At the PBEsol level, SmCsSe2 [R-3m] shows a lowest q = 0 optical phonon frequency ν_opt (minus sign if imaginary) of 53.23 cm-1.
At the revTPSS level, Sc3Nb3Rh4In6 [Amm2] shows a DOS within ~0.4 eV of E_F of 0.604 states/eV per atom.
According to HSE06, Zr3IrCoNiAl3 [P-62m] (remark: doubtful: it includes the strain energy of another functional's geometry) has an energy relative to the P-6 ordering of 1.797 meV atom⁻¹.
According to PBEsol, V3Te [I-42m] (remark: without LO-TO splitting) has a highest optical phonon frequency at Γ of 328 cm-1.
According to rVV10, Pt2NiPdO8 [P-1] has a lowest q = 0 optical phonon frequency ν_opt (minus sign if imaginary) of 120.8 cm-1.
At the HSE06 level, Sr2Ca3Ni2 [C2/m] shows an average volume per atom of 33 Å3/atom.
According to rev-vdW-DF2, Pt5Ag3 [Amm2] ((001) biaxial strain, ε = +1%) has a DOS within ~0.2 eV of E_F of 0.823 states/eV per atom.
At the PBEsol level, V3Mo3Ge2 [Pmm2] shows a ΔH_f of -0.4 eV/atom.